Simulation summary

## Ni substituting for W at the Σ7 (321)[-111] symmetric tilt grain boundary in bcc W, one Ni atom per 0.38 nm² of boundary, pulled along its normal at 0 K with the lateral lattice held, 60-site bicrystal 5.5 Å across at its narrowest with boundaries 13 Å apart
r2SCAN results
remark: not checked against measurements; too small to tell from the scatter between runs
theoretical tensile strength change compared with the solute-free boundary: -1.2 %